With PET-OMat-S+D3(BJ) (machine-learned potential), we obtain for ordered MgSn0.5Si0.5N2 (space group No. 82) an enthalpy of formation of -0.9 eV per atom.
Calculations on the (100) surface of epsilon-Ag3Sn (space group Pmmn) (4.8 Å film) with PBEsol yield an avg. NN distance r_NN of 2.914 Å, an extent of the slab's atomic coordinates along the surface normal of 2.538 Å and a shortest nearest-neighbor distance of 2.908 Å.
With AM05, we obtain for a (10-10)-oriented surface of wurtzite AlP (13.4 Å thick film) a conduction band minimum below the vacuum level of 3.8 eV.
With PBE, we obtain for LaNiZnSi (space group No. 65) an a-axis length of 4.160 Å, a cell parameter along the b axis of 16.94 Å, a unit cell dimension c of 4.336 Å, a density of 6.327 g/cm³, an avg. NN distance r_NN of 2.555 Å and a shortest nearest-neighbor distance of 2.291 Å.
Calculations on anti-rutile Ti2N with optB88-vdW yield a density of states N(E) averaged over approximately E_F ± 0.4 eV of 0.537 states/eV per atom.
Calculations on a neutral Re vacancy in WReO6 (space group No. 123) (32-atom host supercell) with PBEsol (remark: doubtful) yield a density of states N(E) averaged over approximately E_F ± 0.4 eV of 0.444 states/eV per atom.
With PBE0, we obtain for Al2GaPSb2 (space group No. 119) a calculated energy band gap of 1.8 eV.
With AM05, we obtain for Bi2P2S3 (space group C2/m) (remark: doubtful: the cells may differ in a second way, such as a distortion that only some of them made, so their differences needn't come from the stated change) a cell volume per atom of 22 Å3/atom.
With PBEsol, we obtain for FeW3 (space group No. 225) a lowest optical phonon frequency at Γ (imaginary shown as negative) of 155.0 cm^-1.
With HSE06@PBE, we obtain for the (110) surface of zinc-blende ZnS (space group F-43m) (7.7 Å film) a calculated smallest direct gap of 3.519 eV. Experimentally, bulk ZnS (zincblende, F-43m) has a band gap of 3.7 eV (300 K).
Calculations on a neutral N vacancy (next to 3 Ge and 1 Hf) in Hf3Ge3N8 (space group No. 44) (28-atom host supercell) with r2SCAN yield a mean outward relaxation of the nearest neighbours around the defect of 0.031 Å and a maximum displacement of a host atom from its unrelaxed position of 0.173 Å.
With SCAN, we obtain for Cs2Pb2IBr5 (space group I4/mmm) a cell volume per atom of 43 Å3/atom.